First-principles data

According to r2SCAN+rVV10, NaLi2PH2 (space group P21/m) has a net magnetization of 0.00 Bohr magnetons per atom.